Calculated properties

- HfO2 (Pca21), Ti on Hf's site next to Zr on Hf's site, charge -1, spin 1/2, about C1 symmetry, nucleus: Zr with 7 O at 2.04 to 2.30 Å, part of the defect, 3.73 Å from the atom with the most spin: HSE06 (remark: hardly checked against measurements for such a metal; the isotropic part is numerically unsure by about 3 MHz; the electron may be partly the host's own; the isotropic part lacks core polarization) A(⁹¹Zr) principal value (smallest in magnitude) 0.93 MHz, intermediate-magnitude principal value of the ⁹¹Zr hyperfine tensor 1.41 MHz, largest-magnitude principal value of the ⁹¹Zr hyperfine tensor 1.60 MHz
- monoclinic ZrO<sub>2</sub>, pair made of Si replacing Zr and a native O interstitial (Si<sub>Zr</sub>–O<sub>i</sub>), charge +1, spin 1/2, about C1 symmetry, nucleus: Zr with 7 O at 2.06 to 2.25 Å, 3.01 Å from the atom with the most spin: HSE06 (remark: the isotropic part is numerically unsure by about 3 MHz; the isotropic part lacks core polarization) A(⁹¹Zr) principal value (smallest in magnitude) -4.48 MHz, intermediate-magnitude principal value of the ⁹¹Zr hyperfine tensor -4.86 MHz, largest-magnitude principal value of the ⁹¹Zr hyperfine tensor -11.0 MHz
- HfZrO<sub>4</sub> (Pc, No. 7), pair made of Mg replacing Hf and W replacing Hf (Mg<sub>Hf</sub>–W<sub>Hf</sub>), polar orthorhombic phase, Hf and Zr in alternate (001) planes, charge -2, spin 1, about C1 symmetry, nucleus: Zr with 7 O at 2.07 to 2.31 Å, 3.4 Å from the atom with the most spin: HSE06 (remark: hardly checked against measurements for such a metal; the isotropic part is numerically unsure by about 3 MHz; the isotropic part lacks core polarization) A(⁹¹Zr) principal value (smallest in magnitude) -5.16 MHz, intermediate-magnitude principal value of the ⁹¹Zr hyperfine tensor -5.71 MHz, largest-magnitude principal value of the ⁹¹Zr hyperfine tensor -6.94 MHz
- ZrSiO<sub>4</sub> (I4<sub>1</sub>/amd, No. 141), pair made of Al replacing Si and an O vacancy (Al<sub>Si</sub>–V<sub>O</sub>), charge 0, spin 1/2, about Cs symmetry, nucleus: Zr with 8 O at 2.12 to 2.28 Å, 3.63 Å from the atom with the most spin: HSE06 (remark: the isotropic part is numerically unsure by about 3 MHz; the isotropic part lacks core polarization) A(⁹¹Zr) principal value (smallest in magnitude) -12.7 MHz, intermediate-magnitude principal value of the ⁹¹Zr hyperfine tensor -12.8 MHz, largest-magnitude principal value of the ⁹¹Zr hyperfine tensor -17.5 MHz
- alpha-quartz SiO<sub>2</sub>, pair made of Zr replacing Si and Zr replacing Si (Zr<sub>Si</sub>–Zr<sub>Si</sub>), charge +1, spin 1/2, about C1 symmetry, nucleus: Zr with 4 O at 1.91 to 2.10 Å, part of the defect, 2.1 Å from the atom with the most spin: HSE06 (remark: the isotropic part is numerically unsure by about 3 MHz; the isotropic part lacks core polarization) A(⁹¹Zr) principal value (smallest in magnitude) 7.18 MHz, intermediate-magnitude principal value of the ⁹¹Zr hyperfine tensor 20.6 MHz, largest-magnitude principal value of the ⁹¹Zr hyperfine tensor 20.9 MHz